DFT results

Ge3Si2C [P3m1], uniaxial strain ∥ [0001]: -3%
functional: r2SCAN-L
calculated band-gap energy: 0.00 eV

ScOs2 [Fd-3m]
functional: r2SCAN meta-GGA
bulk modulus: 249 GPa